Computed values

formula & space group & case & method & remark & result \\
\hline
Rh$_{6}$SrAs$_{4}$ & P$\bar{6}$m2 & r2SCAN structure & r²SCAN + SOC + Boltzmann transport with a constant mean free path & not checked against measurements & transverse orbital magnetoresistance Δρ/ρ at Bλ = 100 T nm (averaged over three axes) 1.2 %; transverse orbital magnetoresistance Δρ/ρ at Bλ = 1000 T nm (averaged over three axes) 40 %; longitudinal orbital MR (three-axis average, field × mean free path = 100 T nm) 0.67 %; longitudinal orbital MR (three-axis average, field × mean free path = 1000 T nm) 15 % \\
gas-phase dissociation ScCl2(SMe) → ScCl(SMe) + Cl & - & - & ωB97M-V//ωB97X-D3(BJ) & not checked against measurements; unsure, as CCSD(T) disagrees & energy required to break the bond at T = 0 K 5.23 eV \\
amorphous SiO$_{2}$ with a surface OH density of 4.1 nm⁻² & - & band of the Si-H stretch of SiH3 bonded to O (the higher in wavenumber of 2 such; 2 modes per cell) at the reacting site after the step O-H* + SiH3(NiPr2) → O-SiH3* + HNiPr2, 1.5 nm² cell & rev-vdW-DF2 & not checked against measurements; one small patch, and a learned potential made the glass; the product may have lower forms & IR intensity per cell with the field normal to the surface 57 km/mol \\
surface Al vacancy on C2/m CuAl(001) with Al/Cu termination & - & ideal cut, lowest-energy termination, cell with β = 125° & RPBE + transition-state theory with r²SCAN vibrations & the same calculation in r2SCAN missed its lab check on pure metals' adatoms; its lowest form is Cu vacancy plus Cu on Al's site; a lower path may exist; an unusually large prefactor, for which the harmonic approximation is untested & lg D$_{defect}$ (D in cm²/s, 300 °C, ⊥ [0$\bar{1}$0]) -11.1; base-10 logarithm of the surface mass-transport coefficient δD in cm³ s⁻¹ across [0$\bar{1}$0] at 100 °C, stoichiometric material -34.6; base-10 logarithm of the surface mass-transport coefficient δD in cm³ s⁻¹ across [0$\bar{1}$0] at 300 °C, stoichiometric material -24.7; base-10 logarithm of the surface mass-transport coefficient δD in cm³ s⁻¹ across [0$\bar{1}$0] at 400 °C, stoichiometric material -22.0 \\
gaseous CrOBr2 & - & name: dibromooxochromium & ωB97X-D3(BJ) & - & E$_{ZPE}$ 0.140 eV \\
rutile GeO2 & P42/mnm & interstitial W, in the growth that favours it most, with chemical potentials relative to the elements of -1.15 eV for W & r²SCAN with HSE06 band edges & a lower state may be missing; an unsure finite-size correction; not checked against measurements & charge-state +3 formation energy (E$_{F}$ at the VB maximum) -0.71 eV \\
amorphous Si$_{3}$N$_{4}$ with 4.3×10¹⁴ cm⁻² NH$_{2}$ and 4.3×10¹⁴ cm⁻² NH & - & reaction [C7H5O2]* + HfCl4 → Cl* + [C7H5O2]HfCl3 at a full inhibitor layer of benzoic acid (bound by PhCOOH + NH2* → C7H5O2* + NH3; 4.3 per nm²), less one molecule per cell,, 1.16 nm² cell & ωB97M-V//r²SCAN+rVV10 & not checked against measurements; its edge-sharing tetrahedra may be unusually reactive; one patch of a glass that a learned potential made; the slab has a lower form & TS energy relative to separated reactants 1.01 eV; reaction barrier from the adsorbed state 1.74 eV; ΔE, separated reactants → adsorbed products -0.16 eV; reaction energy to the fully separated products, referenced to the separated reactants 0.40 eV \\
the gas-phase dissociative ionization e⁻ + AgCl(N2) → AgCl + N2⁺ + 2 e⁻ & - & - & CCSD(T)//ωB97X-D3(BJ) & not checked against measurements & thermochemical threshold E$_{th}$(0 K) 16.10 eV \\
amorphous In-Ga oxide (In:Ga = 2:1) & - & Ga atom (bonded to 5 O at 1.83 to 2.05 Å), defect-free, quenched sample 1 & HSE06 on r²SCAN geometries & such values missed their lab check; a learned potential made the glass; the sign means little, as η is near 1 & gallium-71 quadrupolar coupling C_Q 13.6 MHz \\
dual cation-doped m-HfO$_{2}$ (P21/c) with Y on 12.5% and Ge on 6.25% of cation sites and charge-compensating vacancies on 3.12% of O sites & - & stress-free, one quasi-random Hf26Y4Ge2O62 cell & DFT-LDA & not checked against measurements & energy difference from the polar Pca2_1 phase, E − E(Pca2_1) -26.2 meV per formula unit \\
clean W(110) surface & - & reaction Si(OH)(OtBu)3 → Si(OtBu)3* + OH* (Si(OH)(OtBu)3 = tris(tert-butoxy)(hydroxy)silane), 1.13 nm² cell & RPBE//r²SCAN+rVV10 & not checked against measurements & ΔE, separated reactants → adsorbed products 0.95 eV \\
NH$_{3}$ adsorbed on the TiSi$_{2}$ (131) facet terminated by silicon and titanium (C54 structure, a axis shortest, c axis longest) & - & - & detailed balance with unit sticking on r²SCAN+rVV10//rev-vdW-DF2 & the same calculation in rev-vdW-DF2 missed its lab check on binding energies & log10 of the desorption rate constant in s⁻¹ at 200 °C -0.8; log10 of the desorption rate constant in s⁻¹ at 300 °C 1.9; log10 of the desorption rate constant in s⁻¹ at 400 °C 3.7 \\
isolated Rh⁰–Sb⁰ atom pair & - & lowest electronic state found, head-on collision, by centre-of-mass energy & scalar-relativistic r²SCAN & not checked against measurements & classical turning point at 1 eV 1.902 Å; classical turning point at 3 eV 1.828 Å; classical turning point at 10 eV 1.674 Å; classical turning point at 30 eV 1.478 Å; classical turning point at 100 eV 1.218 Å; classical turning point at 300 eV 0.965 Å \\
unsupported (011) nanosheet comprising 8 cationic layers of m-HfO$_{2}$ (P21/c) & - & with 1 × (O added as a peroxide) on each face per 37 Å² cell & one-shot HSE06 on r²SCAN+rVV10 orbitals and geometries & not checked against measurements & surface energy per unit area (mean of both faces, relative to the crystal and free O2 at 0 K) 1.7 J m⁻²; energy above the monoclinic bulk (space group P21/c), with O$_{2}$ referenced to the free molecule at 0 K 498.8 meV per cation; energy of the peroxide-bearing film minus that of the bare film and the O$_{2}$ consumed, per added O 0.235 eV; IE shift vs. bare film (from bulk E$_{v}$, avg. of both faces) 1.32 eV \\
reaction H$_{2}$O$_{2}$ + Y(OH)$_{2}$(OYF$_{2}$(H$_{2}$O))(H$_{2}$O) → YF$_{2}$(OOH)(H$_{2}$O) + Y(OH)$_{3}$(H$_{2}$O) in water & - & undissociated molecules at 1 mol/L in pure water, no explicit solvent & LC-ωPBE-D3(BJ)/SMD//B3LYP-D4 & checked against only a few measurements & ΔG$_{rxn}$ at 25 °C 29.3 kJ/mol \\
gas-phase oxidative addition MoCp(CO)(NO) + Si2H6 → Mo(SiH3)2Cp(CO)(NO) & - & - & ωB97M-V//ωB97X-D3(BJ) (ωB97X-V for some structures) & this method missed its lab check on transition metals' reaction enthalpies & Δ$_{r}$H(298 K) -183.0 kJ/mol; Δ$_{r}$G(100 °C, 1 bar) -114.4 kJ/mol; Δ$_{r}$G(200 °C, 1 bar) -95.8 kJ/mol; Δ$_{r}$G(300 °C, 1 bar) -77.3 kJ/mol; Δ$_{r}$G(400 °C, 1 bar) -58.9 kJ/mol \\
SiO2 on Si(001) (model 3) & - & Si dangling bond (backed by three Si, a model of the Pb1 centre) near the interface, 1.0 Å into the Si from interface 1, total charge +1, reaction: Si-H → bare Si + H in a nearby bond & r2SCAN meta-GGA & one path at one site in one model; the same calculation in HSE06 missed its lab check & barrier height for the reverse reaction 0.50 eV \\
Si-Si cleavage by HF$_{2}$⁻(aq) in SiGe modeled as the Si(GeH$_{3}$)(SiH$_{3}$)(OH)-SiH$_{3}$ cluster & - & 3 further explicit waters, etchant at 1 mol/L, associative path & LC-ωPBE-D3(BJ)/SMD//B3LYP-D4 & this method missed its lab check; rough, as its top isn't a saddle & activation free energy at 25 °C (largest rise from the reactants or any earlier minimum) 93.2 kJ/mol; per-bond log10 TST rate (rate in s⁻¹) for 1 M etchant at T = 25 °C -3.5 \\
the reaction CH3NH2* → CH3* + NH2* on Si-terminated Mo3Si(110) & - & - & rev-vdW-DF2 & this method missed its lab check & reaction barrier measured from the adsorbed reactant 2.12 eV; E$_{TS}$ relative to the gas-phase reactant 0.83 eV \\
an isolated pair of neutral K and Fe atoms & - & lowest electronic state found, relative to the separate atoms & scalar-relativistic ωB97M-V & not checked against measurements & pair potential V(r) at r = 1.1 Å 43.75 eV; pair potential V(r) at r = 1.2 Å 28.58 eV; pair potential V(r) at r = 1.3 Å 18.72 eV; pair potential V(r) at r = 1.4 Å 12.39 eV; pair potential V(r) at r = 1.5 Å 8.419 eV; pair potential V(r) at r = 1.6 Å 5.908 eV \\
gaseous Rh(NH2)(chd) & - & name: amido(1,3-cyclohexadiene)rhodium & PBE0-D3(BJ)//ωB97X-D3(BJ) & not checked against measurements & vertical ionisation energy (VIE) 7.34 eV; adiabatic ionisation energy 7.03 eV; EA (adiabatic) 0.27 eV; vertical electron detachment energy of the anion 0.72 eV \\
surface reaction MoOCl$_{4}$_ad → MoCl$_{4}$_ad + O_ad on Si-terminated MoSi$_{2}$(112) (tetragonal phase) in the presence of 19.4 coadsorbed Mo per nm² & - & 1.24 nm² cell & rev-vdW-DF2 & this method missed its lab check on clean surfaces' barriers; the barrier may be far too high, as the path may not begin at the reactant's lowest pose; the surface itself rearranges; the layer rearranges into a lower form than its reference; only an estimate, as no saddle converged; the clean surface's value is doubtful & change in apparent activation energy relative to the clean surface, both measured from the gas phase -4.72 eV \\
adsorbate-free GaN(10$\bar{1}$0) & - & reaction SiH4(g) → SiH3* + H* (dissociative adsorption; SiH3 goes to the N atom and H to the Ga atom) at two top atoms that surface each other across a trough (bare Ga and bare N), 1.32 nm² cell & r²SCAN+rVV10 & - & product-state bond length of the newly formed Si–N bond 1.74 Å; product-state bond length of the newly formed H–Ga bond 1.59 Å \\
the reaction Si3H8* → SiH3SiH2SiH2* + H* on Si-terminated tetragonal WSi2(112) & - & - & r²SCAN+rVV10//rev-vdW-DF2 & not checked against measurements & ΔE of reaction with adsorbates at infinite separation -1.45 eV \\
PSG with a 1:8 P:Si atomic ratio (modeled as Si$_{32}$P$_{4}$O$_{74}$) & - & reaction Si-O + H2 → Si-H + H-O of one molecule with one Si-O bond, at one 1.63 Å bond picked for a low transition state, with the attacked Si bonded to 4 O, and the leaving O to 2 Si at an angle of 127° to the bond, in the product & r²SCAN+rVV10 & the glass is a bond-switching model & distance of the departing oxygen atom from the attacked silicon atom 2.67 Å; Si(attacked)–H(attacking, from the molecule) distance 1.45 Å; d(H_attacking–H_transferred) 2.22 Å; leaving O–transferred H separation 0.96 Å \\
low-density amorphous InGaZnO$_{4}$ (5.24 g/cm³) & - & Zn atom (bonded to 4 O; 3.26 Å from the defect) at an O vacancy (charge 0; the missing O was bonded to 2 In and 1 Zn; nearest metals In at 1.6 Å, In at 1.7 Å, Zn at 2.2 Å, Ga at 3.2 Å and Zn at 3.3 Å) & r2SCAN meta-GGA & not checked against measurements; a learned potential made the glass; with the core hole its sign may differ & initial-state zinc 1s core-electron binding energy minus its mean value in the film without defects 0.29 eV; defect-induced initial-state shift in the Zn 1s binding energy of the same atom 0.20 eV \\
Mo2N & I41/amd & Ag migration by the interstitial mechanism & RPBE on r²SCAN geometries & not checked against measurements; the host's order may not be its lowest; the perfect host can distort, which makes this less sure; the ideal crystal is unstable in this method; a lower, rearranged form of the interstitial may be missing & migration barrier in all three dimensions 2.01 eV; transition-state solution energy of Ag, highest saddle, vs. elemental bulk Ag 7.48 eV \\
amorphous In-Ga-Zn oxide (In:Ga:Zn = 1:1:2) & - & O vacancy (charge +1; the missing O was bonded to 1 In, 1 Ga and 1 Zn; nearest metals Ga at 1.6 Å, In at 2.0 Å, Zn at 2.4 Å, Zn at 3.2 Å and Zn at 3.3 Å) & HSE06 on r²SCAN geometries & not checked against measurements; a learned potential made the glass; this form is never the stable one in HSE06 & standard deviation of the full EPR spectrum due to In, Ga and H hyperfine splittings 103.9 mT; square root of the second central moment of the full EPR spectrum due to In, Ga and H hyperfine interactions without the nucleus contributing most 71.1 mT; spin participation ratio (as a fraction of a cell of about 160 atoms) 0.038 \\
hafnium metal & P6$_{3}$/mmc & aluminum at a substitutional site (AlHf) & r2SCAN meta-GGA & - & Al magnetic moment 0.0 Bohr magnetons; Ω$_{rel}$ -7.0 Å^3; d$_{min}$(Al-Hf) 3.08 Å \\
the reaction SiCl3N(CH3)2* → N(CH3)2* + SiCl3* on Ni-terminated δ-Ni2Si(100) (axes b < a < c) & - & - & harmonic transition-state theory on rev-vdW-DF2 & this method missed its lab check on barriers; DFT didn't follow the whole path & log10 k$_{f}$(200 °C) in s⁻¹ 4.1; log10 k$_{f}$(300 °C) in s⁻¹ 5.6; log10 k$_{f}$(400 °C) in s⁻¹ 6.6; log10 of the site-normalized backward rate constant in s⁻¹ at unit coverages, 300 °C 0.8; log10 of the probability of reaction per surface impingement from the gas at 300 °C -1.2 \\
bare Al(111) & - & Zr atom (bonded to 4 Cl, and to 4 Al of the surface) of intact adsorbed ZrCl4, coverage 0.91 per nm² & PBEsol ΔSCF on r²SCAN+rVV10 geometries & its lab check passed, but had no case like this; its calibration, in a metal, may not carry over; less sure for a transition metal in a compound & E$_{B}$(Zr 3d5/2) (E$_{F}$ = 0, calibrated to one experimental line) 180.18 eV \\
V_O with H and F added, near the amorphous Al$_{2}$O$_{3}$/amorphous InGaZn$_{4}$O$_{7}$ interface & - & 0.2 Å into the amorphous Al2O3 from interface 1 & HISS & one site in one model; shallow levels aren't counted & stable charge state at the VBM of amorphous InGaZn$_{4}$O$_{7}$ 2 e; stable charge state with the Fermi level at the conduction band minimum of a-InGaZn$_{4}$O$_{7}$ 0.00 e \\